formula; symmetry; case; theory; remark; result
amorphous Si2N2O with 1.7 NH2, 3.4 OH and 3.4 NH per nm²; -; "Cl atom (no bond to the surface; accepting 2 H bonds from N, accepting an H bond from O) of reacted HCl (split into Cl (with no bond to the surface) and H (on N)), coverage 0.85 per nm²"; HSE06 ΔSCF on r2SCAN+rVV10 geometries; "its lab check passed, but had no case like this; one small patch, and a learned potential made the glass; the surface is metastable, as it has a lower form; other products may be lower"; core-level Cl 2p3/2 binding energy (from the vacuum level of the adsorbate-free surface, calibrated to one measured line) 201.91 eV
O diffusion from a deeper to a shallower site at Al/Ir-terminated IrAl(110); -; 2.0 O atoms/nm², from its most stable site up to 2.15 Å deep to that on the surface; BEEF-vdW on rescaled rev-vdW-DF2 geometries; not checked against measurements; overall barrier (without zero-point energy) 0.11 eV
H2O on Si-terminated tetragonal WSi2(112); -; -; optB88-vdW//rev-vdW-DF2; the same calculation in rev-vdW-DF2 missed its lab check on binding energies; "harmonic free energy of adsorption at 10 Pa (200 °C) 0.66 eV; harmonic free energy of adsorption at 10 Pa (300 °C) 0.87 eV; harmonic free energy of adsorption at 10 Pa (400 °C) 1.08 eV"
porous OSG low-k dielectric (SiCOH) with Si:CH3 = 3:2 (represented by Si27C18O45H54); -; reaction Si-CH3 + HCl → Si-Cl + CH4 of one molecule with one Si-CH3 bond, at one 1.84 Å bond picked for a low transition state, with the attacked Si bonded to O at 1.62, O at 1.62, O at 1.63 and C at 1.84 Å, and the leaving C to 3 H and 1 Si at angles of 111°, 111° and 112° to the bond, at the transition state; r2SCAN+rVV10; the glass is a bond-switching model; "imaginary wavenumber with the rest of the glass held still 248 cm-1; distance from the attacked Si to the leaving C 2.19 Å; distance from the attacked Si to the molecule's Cl 2.68 Å; distance from the molecule's Cl to the transferred H 1.89 Å; distance from the leaving C to the transferred H 1.20 Å"
W at the coincidence interface of Ru(0001) with Si-terminated 3C-SiC(111); -; one solute atom per 0.76 nm², matched at 4:3 surface cells, rotated by 30°, SiC strained by 1.4% and 1.4%; DFT (r2SCAN); "this method missed its lab check; an idealized interface, with no sites tried inside the SiC; includes a transfer of charge that parted faces wouldn't have"; "Rice-Wang change in the work of separation per solute atom (negative if embrittling) (solute on the SiC fracture surface) 2.89 eV; change in the work of separation per area (solute on the SiC fracture surface) 0.61 J/m²"
bond scission of adsorbed CH3C(CH2)CH3 that gives CH3C(CH)CH3* and H* on copper (111); -; -; rev-vdW-DF2; this method missed its lab check; "activation barrier from the adsorbed reactant 1.49 eV; energy of the transition state relative to the gas-phase reactant 0.98 eV"
a-Ga-Zn-O (cation ratio Ga:Zn = 1:5); -; "Zn atom (bonded to 4 O; 3.77 Å from the defect) (the lower in coupling of 2 such) at an O vacancy (charge 0; the missing O was bonded to 4 Zn; nearest metals Zn at 1.6 Å, Zn at 1.7 Å, Zn at 1.7 Å, Zn at 1.9 Å and Zn at 3.7 Å)"; DFT (r2SCAN); "such values missed their lab check; a learned potential made the glass"; "quadrupole coupling C_Q of ⁶⁷Zn -34.4 MHz; field-gradient asymmetry η 0.81"
pristine α-Al2O3(0001); -; "surface Al atom (bonded to 5 O; 1.1 Å below the adsorbate-free surface's top heavy atom; one of 2 alike) beside reacted NF3 (split into NO (with O from the slab, with no bond to the surface) and 3 × F (on Al)), coverage 0.73 per nm²"; PBEsol ΔSCF on r2SCAN+rVV10 geometries; "its lab check passed, but had no case like this; other products may be lower"; core-level Al 2p3/2 binding-energy shift (relative to the substrate's own line) 0.13 eV
interstitial oxygen in amorphous Ga2O3; -; at a site where it rests at charge 0 as a peroxide ion, with O bonded to Ga at 1.92 Å, Ga at 2.08 Å, and O bonded to Ga at 1.89 Å, Ga at 2.10 Å; hybrid DFT (HSE06); "a learned potential made the glass; not checked against measurements, and a related check on crystals missed; a single hole may be bound too weakly; one site in one model; includes a lasting rearrangement of the glass"; "transition level below conduction band (-1/-2) 1.93 eV; transition level above valence band (-1/-2) 1.74 eV"
Ta2Si; I4/mcm; off-center Cl on Ta's site; RPBE; not checked against measurements; "formation energy relative to that of Cl's most stable site (extreme Ta-rich limit, where a native defect costs no energy) 2.64 eV; formation energy relative to that of Cl's most stable site (extreme Si-rich limit, where a native defect costs no energy) 0.00 eV; formation energy relative to that of Cl's most stable site (chemical potentials midway between their two extremes) 0.00 eV"
the aqueous cleavage of the Si-O bond of Si(OH)-O at a bridgehead of the cage Si(OSiH2O)3SiH (a cluster model of SiO2) by F⁻; -; 3 further explicit waters, etchant at 1 mol/L, associative path; ωB97M-V/SMD//B3LYP-D4; "this method missed its lab check; the change with temperature is unreliable"; "Gibbs energy barrier at 80 °C (largest rise from the reactants or any minimum reached first) 68.2 kJ/mol; log10 of the Eyring rate per bond in s⁻¹ (80 °C, 1 mol/L of etchant) 2.8"
Si; -; C_Si-N_i, in its lowest form at each charge; DFT (r2SCAN); -; "transition level above valence band (0/-1) 0.68 eV; pressure coefficient of the transition level's height above the valence band (0/-1) 33 meV/GPa; pressure coefficient of the transition level's depth below the conduction band (0/-1) -51 meV/GPa"
a-InGaZnO4 model prepared by cooling at 270 K/ps; -; "O atom (bonded to 1 Ga and 3 Zn; 3.90 Å from the defect) at an O vacancy holding two H (charge 0; as two H on metals; the missing O was bonded to 2 In and 2 Ga; nearest metals Ga at 1.8 Å, In at 2.1 Å, Ga at 2.4 Å, In at 2.5 Å and In at 3.6 Å)"; DFT (r2SCAN); "not checked against measurements; a learned potential made the glass; with the core hole its sign may differ"; "initial-state O 1s binding-energy shift (relative to its element's mean in the defect-free film) 0.38 eV; initial-state O 1s binding-energy shift (relative to the same atom without the defect) 0.01 eV"
Si2H6* → 2 SiH3* on the Si-terminated TiSi(210) surface (b < c < a); -; -; harmonic transition-state theory on RPBE//rev-vdW-DF2; -; "log10 of the backward rate constant in s⁻¹ (300 °C, per site at unit coverages) 8.2; log10 of the reaction probability per collision from the gas (300 °C) -2.4"
a-Ga-Zn-O (cation ratio Ga:Zn = 5:1); -; "Zn atom (bonded to 4 O; 3.25 Å from the defect) at interstitial H (charge -1; as H on metal; nearest metals Ga at 1.6 Å, Ga at 2.1 Å, Ga at 3.0 Å, Ga at 3.1 Å and Zn at 3.3 Å)"; LAK on r2SCAN geometries; "such values missed their lab check; a learned potential made the glass; usually not the lowest form at this charge; includes a lasting rearrangement of the glass"; quadrupole coupling C_Q of ⁶⁷Zn -28.9 MHz
t-phase ZrO2 (P42/nmc) with 3.12% Mg (cation-site basis) and 1.56% compensating O vacancies (O-site basis); -; clamped to the polar phase's (001) plane at -2% biaxial strain, in its own lowest orientation, one quasi-random Zr31MgO63 cell; DFT (r2SCAN); the same calculation in r2SCAN+rVV10 missed its lab check; "mean static permittivity (at fixed strain) 41.6; static permittivity normal to the film (at fixed strain, with its fourfold axis in the film's plane) 57.5; lowest principal static permittivity (at fixed strain) 19.0; middle principal static permittivity (at fixed strain) 47.7; highest principal static permittivity (at fixed strain) 58.3"